1. InCu₆Sr₁₂ (space group Im3̄): r²SCAN absolute value of eQV_zz/h at the copper nucleus 16.6 MHz, highest ν_NQR(Cu) 8.37 MHz, main component V_zz of the EFG tensor at In 0.00 ×10²¹ V/m²
2. GaCo₉V₂ (space group P4/mmm): r²SCAN imaginary part of the interband dielectric function at 3 eV 24, imaginary part of the interband dielectric function at 5 eV 6.3
3. CaLa3Zn3 (space group Cmmm): r²SCAN V/N 28.1 Å3/atom
4. C₁₇H₁₃F₅N₂O₂ (space group P1̄): r²SCAN+rVV10 average Bader volume per C atom 8.7 Å^3, average Bader volume per H atom 5.6 Å^3, average Bader volume per O atom 17.3 Å^3, average Bader volume per N atom 13.6 Å^3, average Bader volume per F atom 14.9 Å^3
5. Tl2Ba2O5 (space group Pnma): r²SCAN shifted to the HSE06 gap refractive index at 589 nm for light polarized along a 2.31, refractive index along the b axis at 589 nm 2.43, RI at 589 nm (along c) 2.32
6. AuPd₆Mg₂ (space group P4₂/mnm): r²SCAN ρλ along the worst axis 30.7 ×10⁻¹⁶ Ω m²
7. Ag₆GdO₈Cl (space group Fm3̄m): r²SCAN mean Gd spin magnetic moment including the spin polarization it induces 6.42 Bohr magnetons
8. Rh₂TiMg (space group P4/mmm): r²SCAN enthalpy of formation -0.84 eV per atom
9. ZrTi4N2 (space group R-3m): r²SCAN d ln M/d ln V 1.93, bulk modulus (K) 151 GPa
10. ZnCr2O4 (space group Fd-3m): r²SCAN+U bulk elastic modulus 199 GPa [experiment: bulk modulus = 183.1 GPa (spinel)]
11. Ti₂O₆P (space group C2/m): r²SCAN+U Ti 3d orbital occupancy per atom 2.0, centre of gravity of the occupied Ti 3d states with respect to the top of the valence band -4.70 eV, P 3p orbital occupancy per atom 1.0, centre of gravity of the occupied P 3p states with respect to the top of the valence band -8.22 eV, O 2p orbital occupancy per atom 5.0, centre of gravity of the occupied O 2p states with respect to the top of the valence band -5.49 eV
12. Al₄TiSc (space group F4̄3m): r²SCAN with spin–orbit coupling magnetic polarization J (spin only) 0.11 T